hexagonal BN, N_B, at the measured lattice, charge -1, spin 1/2, about Cs symmetry, nucleus: B with 3 N at 1.42 to 1.45 Å, 5.25 Å from the atom with the most spin, mean of 2 alike
functional: HSE
remark: a lower, rearranged state exists
boron-11 quadrupole coupling constant (QCC): 3.70 MHz
electric field gradient asymmetry parameter: 0.13
∫(ρ↑ − ρ↓) dV over the atom's Voronoi cell: 0.002 electrons
p contribution to the site's PAW-sphere spin magnetisation: 0.002 electrons